Simulation summary

Q: What does DFT-PBEsol give for BaS3 [Aea2] (+2.4% uniaxial strain along [010]) (remark: doubtful)?
A: The mean clamped-ion dielectric constant is 5.384 and the zero-frequency electronic refractive index (directional average) is 2.320.

Task: estimate the r2SCAN+D3(BJ)-ATM result for rhombohedral SrClBr [R-3m, rhombohedral] (biaxial ε∥ = -0.5%, (11-20) plane).
Answer: mean clamped-ion dielectric constant 2.938 and zero-frequency electronic refractive index (directional average) 1.714

Task: estimate the DFT-PBEsol result for tetragonal KCs2BP2 [I4/mmm, tetragonal] (remark: doubtful).
Answer: mean clamped-ion dielectric constant 4.893 and zero-frequency electronic refractive index (directional average) 2.212

Task: estimate the DFT-PBEsol result for monoclinic Mg3Zn3S2TeSe3 [Cm, monoclinic] (remark: doubtful).
Answer: mean clamped-ion dielectric constant 5.942 and zero-frequency electronic refractive index (directional average) 2.438

Task: estimate the DFT-PBEsol result for tetragonal Sr4SnTe5 (strontium tin telluride) [I4/mmm, tetragonal] (+1.5% strain along the [001] axis, no transverse cell relaxation) (remark: doubtful).
Answer: mean clamped-ion dielectric constant 10.68 and zero-frequency electronic refractive index (directional average) 3.268

Q: What does r2SCAN+D3(BJ) give for SiN [Pnnm]?
A: The mean clamped-ion dielectric constant is 4.829 and the zero-frequency electronic refractive index (directional average) is 2.198.
In the lab, SiN (phase not stated) shows a refractive index of 2.2 (at 1550 nm, LPCVD film, nominal composition).

Q: What does AK13 give for NbIrSn [F-43m] (remark: doubtful)?
A: The mean clamped-ion dielectric constant is 21.88 and the zero-frequency electronic refractive index (directional average) is 4.677.

Task: estimate the DFT-PBEsol result for monoclinic ordered MgAs0.5P1.5 [C2, monoclinic] (remark: doubtful).
Answer: mean clamped-ion dielectric constant 9.867 and zero-frequency electronic refractive index (directional average) 3.141

Task: estimate the DFT-PBEsol result for Sc2SiGeO7 [Cm].
Answer: mean clamped-ion dielectric constant 3.735 and zero-frequency electronic refractive index (directional average) 1.933

Q: What does DFT (LDA) give for GaHBr [Immm]?
A: The mean clamped-ion dielectric constant is 5.001 and the zero-frequency electronic refractive index (directional average) is 2.236.

Q: What does AM05 give for BeTe [P42/mnm] (-1% uniaxial strain along [110])?
A: The mean clamped-ion dielectric constant is 7.046 and the zero-frequency electronic refractive index (directional average) is 2.655.
As measured, unstrained BeTe (F-43m) has a refractive index of 2.65 (at 589 nm). As measured, unstrained BeTe (zinc blende, F-43m) has an electronic permittivity of 7 (298 K, infrared reflection).

Q: What does DFT-r2SCAN give for triclinic ordered MgSn0.25Ge0.75N2 [P1, triclinic]?
A: The mean clamped-ion dielectric constant is 4.850 and the zero-frequency electronic refractive index (directional average) is 2.202.